{"formula": "a free-standing (101) film of 8 cation layers cut from polar orthorhombic (Pca21) Hf0.5Zr0.5O2", "case": "polar axis c, Hf and Zr in alternate planes, with 1 × (O replaced by 2 Cl) on each face per 37 Å² cell", "xc": "LDA on r²SCAN+rVV10 geometries", "remark": "not checked against measurements", "energy of the crystal that it was cut from relative to the bulk monoclinic (P21/c) phase [meV per cation]": 43.3}